MACE-MPA-0+D3(BJ) (machine-learned potential) gives bcc SF6 (Im-3m) a min. optical phonon freq. at Γ (imag. as negative) of 16.07 cm-1.
DFT-r2SCAN gives orthorhombic W3V (#65) a min. optical phonon freq. at Γ (imag. as negative) of 99.11 cm-1.
PET-MAD-S 1.6 (machine-learned potential) predicts that tetragonal RuPt2CuAl2 (#115) has a min. optical phonon freq. at Γ (imag. as negative) of 75.39 cm-1.
DFT-r2SCAN gives Hg4Mg3Se2Te5 (R3m) a min. optical phonon freq. at Γ (imag. as negative) of 13.74 cm-1.
DFT-r2SCAN predicts that Mg4Te3S (Cm) has a min. optical phonon freq. at Γ (imag. as negative) of 43.83 cm-1.
DFT-r2SCAN gives tetragonal ZnIn2Se4 (#111) ((001)-plane biaxial strain: -2%) a min. optical phonon freq. at Γ (imag. as negative) of 55.31 cm-1.
PET-OMat-S (machine-learned potential) gives L12 Fe3Ga (#221) a min. optical phonon freq. at Γ (imag. as negative) of 181.1 cm-1.
PET-MAD-S 1.6 (machine-learned potential) gives orthorhombic Mg2GaGe (#38) a min. optical phonon freq. at Γ (imag. as negative) of 105.8 cm-1.